Compound, Method, Remark, Thermochemical threshold E_th(0 K) [eV]
ZrF4⁻ + NH3 channel of dissociative attachment to ZrF4(NH3) in the gas phase, PBE0-D3(BJ)//ωB97X-D3(BJ), not checked against measurements, 0.37
gas-phase dissociative ionization e⁻ + TaCl4(NHtBu) → TaCl4 + NHtBu⁺ (rearranged) + 2 e⁻, ωB97M-V//ωB97X-D3(BJ), not checked against measurements, 8.30
gas-phase dissociative electron attachment e⁻ + AlMeCl2 → AlCl2⁻ + CH3, r2SCAN-D4//ωB97X-D3(BJ), not checked against measurements, 1.20
gas-phase dissociative ionization e⁻ + SiMe3(NHtBu) → SiMe3⁺ + NHtBu + 2 e⁻, PBE0-D3(BJ)//ωB97X-D3(BJ), not checked against measurements, 10.38
gas-phase SiH3⁺ formation via e⁻ + Ge(SiH3)4 → Ge(SiH3)3 + SiH3⁺ + 2e⁻, PBE0-D3(BJ)//ωB97X-D3(BJ), not checked against measurements, 11.15
electron-impact cracking of POF3 gas to PF3⁺ + O + 2e⁻, PBE0-D3(BJ)//ωB97X-D3(BJ), not checked against measurements, 16.66
gas-phase dissociative electron attachment e⁻ + Ti(NH2)(NMe2)2 → Ti(NH2)(NMe2) + NMe2⁻, PBE0-D3(BJ)//ωB97X-D3(BJ), not checked against measurements; a structure keeps a stray imaginary mode, 3.05
I-loss channel forming SnI3⁻ in DEA to gaseous SnI4, PBE0-D3(BJ)//ωB97X-D3(BJ), not checked against measurements, -1.54